r2SCAN run on interstitial H in amorphous InGaZnO4 of low density (5.53 g/cm³), charge -1, as a hydroxyl whose O is bonded to Ga at 1.93 Å, Zn at 2.03 Å, with the next O 2.86 Å from H (remark: a learned potential made the glass; this method's wavenumbers just missed their lab check) finished: O-H stretching frequency in the harmonic approximation = 3721 1/cm, O–H bond distance = 0.968 Å, H Bader charge = 0.59 e